formula, case, method, remark, result
Mo(110) with adsorbed SiHOC(CH3)(CHC(CH3)(O)), -, optB88-vdW//rev-vdW-DF2, the same calculation in rev-vdW-DF2 missed its lab check, "formation energy (against CH4(g), H2O(g), SiH4(g) and H2(g)) 1.50 eV"
gas-phase electron-impact dissociative ionization e + C2F6 → CF3⁺ + CF3 + 2e, parent molecule: hexafluoroethane, r2SCAN-D4//ωB97X-D3(BJ), -, thermochemical threshold energy at 0 K 12.91 eV